Calculations on neutral Se on the B site in tetragonal BPSe4 [I-4] (30-atom cell, from the pure elements) with TM (remark: doubtful: it includes the strain energy of another functional's geometry) yield a defect formation enthalpy ΔH_f of 2.46 eV.
With AM05, we obtain for neutral Y on the Ir site in cubic SrYIr4 [F-43m] (24-atom cell, from the pure elements) (remark: doubtful: it includes the strain energy of another functional's geometry) a defect formation enthalpy ΔH_f of 0.83 eV.
With r²SCAN, we obtain for the neutral Cd vacancy in tetragonal CdHg3Te4 [I-42m] (32-atom cell, from the pure elements) (remark: doubtful) a defect formation enthalpy ΔH_f of 2.19 eV.
Calculations on neutral Zn on the Ca site in tetragonal Ca2Cu4ZnGe3 [P-4m2] (30-atom cell, from the pure elements) with r²SCAN (remark: doubtful: it includes the strain energy of another functional's geometry) yield a defect formation enthalpy ΔH_f of 3.13 eV.
With PBEsol, we obtain for a neutral He interstitial in tetragonal Cd2SSe [I-42d] (40-atom cell, from the pure elements) a defect formation enthalpy ΔH_f of 0.48 eV.
Calculations on neutral Zn on the Cu site (site 2 of 2) in orthorhombic Cu4ZnAl3 [Pmma] (32-atom cell, from the pure elements) with PBEsol yield a defect formation enthalpy ΔH_f of 0.66 eV.
Calculations on neutral interstitial La in hexagonal LaAg3Zn2 [P6/mmm] (36-atom cell, from the pure elements) with r²SCAN (remark: doubtful: a label or description may not fit the structure that was computed) yield a defect formation enthalpy ΔH_f of 1.79 eV.
Calculations on a neutral In-on-Ga antisite in Sc5In4Ga [P4/mmm] (40-atom cell, from the pure elements) with PBEsol yield a defect formation enthalpy ΔH_f of 0.42 eV.